DFT results

| Crystal | Theory | Remark | Thermochemical threshold at 0 K [eV] |
|---|---|---|---|
| gas-phase dissociative electron attachment e⁻ + WEtF5 → WEtF4 + F⁻ | r²SCAN-D4//ωB97X-D3(BJ) | not checked against measurements | 1.32 |